Q: What does DFT (r2SCAN) give for the 119Sn Mössbauer resonance in Mg2IrSn (#194)?
A: The isomer shift against CaSnO3 or SnO2 (Sn) is 1.62 mm/s, the quadrupole splitting (Sn) is -2.39 mm/s, the field gradient Vzz (Sn) is 28.9 ×10²¹ V/m² and the field gradient's asymmetry (Sn) is 0.00.

Q: What does DFT (r2SCAN) give for the 119Sn Mössbauer spectrum of Sr3YSn6 (R-3c)?
A: The isomer shift against CaSnO3 or SnO2 (Sn) is 2.08 mm/s, the quadrupole splitting (Sn) is -0.88 mm/s, the field gradient Vzz (Sn) is 10.2 ×10²¹ V/m² and the field gradient's asymmetry (Sn) is 0.50.

Q: What does DFT (r2SCAN) give for the 119Sn Mössbauer resonance in Ba2Sn(OH)8 (#14)?
A: The isomer shift against CaSnO3 or SnO2 (Sn) is 0.10 mm/s, the quadrupole splitting (Sn) is 0.43 mm/s, the field gradient Vzz (Sn) is -4.72 ×10²¹ V/m² and the field gradient's asymmetry (Sn) is 0.78.

Q: What does DFT (r2SCAN) give for the 119Sn Mössbauer spectrum of Ca2Co2Sn2C (C2/m)?
A: The isomer shift against CaSnO3 or SnO2 (Sn) is 1.89 mm/s, the quadrupole splitting (Sn) is 1.27 mm/s, the field gradient Vzz (Sn) is 13.3 ×10²¹ V/m² and the field gradient's asymmetry (Sn) is 0.99.

Task: estimate the DFT (r2SCAN) result for the 119Sn Mössbauer spectrum of IrSn4 (Ccce).
Answer: isomer shift against CaSnO3 or SnO2 (Sn) 2.19 mm/s, quadrupole splitting (Sn) -0.99 mm/s, field gradient Vzz (Sn) 11.1 ×10²¹ V/m² and field gradient's asymmetry (Sn) 0.71

Q: What does r²SCAN+rVV10 give for the 119Sn Mössbauer spectrum of AgSnSi2Te6 (C2/c)?
A: The isomer shift against CaSnO3 or SnO2 (Sn) is 3.11 mm/s, the quadrupole splitting (Sn) is 0.21 mm/s, the field gradient Vzz (Sn) is -2.52 ×10²¹ V/m² and the field gradient's asymmetry (Sn) is 0.21.

Task: estimate the DFT (r2SCAN) result for the 119Sn Mössbauer resonance in Mg2SnVO6 (#1).
Answer: isomer shift against CaSnO3 or SnO2 (Sn) 0.22 mm/s, quadrupole splitting (Sn) -0.61 mm/s, field gradient Vzz (Sn) 7.33 ×10²¹ V/m² and field gradient's asymmetry (Sn) 0.25

Q: What does DFT (r2SCAN) give for the 119Sn Mössbauer resonance in Sc5Ir4Sn (#123)?
A: The isomer shift against CaSnO3 or SnO2 (Sn) is 2.03 mm/s, the quadrupole splitting (Sn) is 1.37 mm/s, the field gradient Vzz (Sn) is -16.5 ×10²¹ V/m² and the field gradient's asymmetry (Sn) is 0.00.

Task: estimate the DFT (r2SCAN) result for the 119Sn Mössbauer resonance in La5Sn3N (#193).
Answer: isomer shift against CaSnO3 or SnO2 (Sn) 1.93 mm/s, quadrupole splitting (Sn) -0.87 mm/s, field gradient Vzz (Sn) 10.2 ×10²¹ V/m² and field gradient's asymmetry (Sn) 0.33

Task: estimate the DFT (r2SCAN) result for the 119Sn Mössbauer resonance in Mg8Pt2Sn (#12).
Answer: isomer shift against CaSnO3 or SnO2 (Sn) 2.00 mm/s, quadrupole splitting (Sn) -0.52 mm/s, field gradient Vzz (Sn) 6.14 ×10²¹ V/m² and field gradient's asymmetry (Sn) 0.30

Task: estimate the DFT (r2SCAN) result for the 119Sn Mössbauer resonance in KSnIO6 (#149).
Answer: isomer shift against CaSnO3 or SnO2 (Sn) 0.16 mm/s, quadrupole splitting (Sn) -0.58 mm/s, field gradient Vzz (Sn) 6.98 ×10²¹ V/m² and field gradient's asymmetry (Sn) 0.00

Q: What does DFT (r2SCAN) give for the 119Sn Mössbauer spectrum of Ba2YSnO6 (Fm-3m)?
A: The isomer shift against CaSnO3 or SnO2 (Sn) is 0.06 mm/s and the quadrupole splitting (Sn) is 0.00 mm/s.

Q: What does r²SCAN+rVV10 give for the 119Sn Mössbauer resonance in Li3PaSn2Te6 (#12)?
A: The isomer shift against CaSnO3 or SnO2 (Sn) is 3.67 mm/s, the quadrupole splitting (Sn) is 0.08 mm/s, the field gradient Vzz (Sn) is -0.91 ×10²¹ V/m² and the field gradient's asymmetry (Sn) is 0.61.

Q: What does DFT (r2SCAN) give for the 119Sn Mössbauer resonance in Cu2HgSnS4 (#31)?
A: The isomer shift against CaSnO3 or SnO2 (Sn) is 1.64 mm/s, the quadrupole splitting (Sn) is -0.10 mm/s, the field gradient Vzz (Sn) is 1.09 ×10²¹ V/m² and the field gradient's asymmetry (Sn) is 0.86.

Task: estimate the r²SCAN+rVV10 result for the 119Sn Mössbauer resonance in Rb2CeSnSe4 (#10).
Answer: isomer shift against CaSnO3 or SnO2 (Sn) 3.68 mm/s, quadrupole splitting (Sn) -0.15 mm/s, field gradient Vzz (Sn) 1.77 ×10²¹ V/m² and field gradient's asymmetry (Sn) 0.17

Q: What does DFT (r2SCAN) give for the 119Sn Mössbauer resonance in Ag5Sn (#5)?
A: The isomer shift against CaSnO3 or SnO2 (Sn) is 2.05 mm/s, the quadrupole splitting (Sn) is 0.13 mm/s, the field gradient Vzz (Sn) is -1.51 ×10²¹ V/m² and the field gradient's asymmetry (Sn) is 0.19.